Simulation summary

1. CoFe3B4 (Pm), -2.4% biaxial strain in the (010) plane: MACE-MPA-0 (machine-learned potential) atomic volume 8 Å^3/atom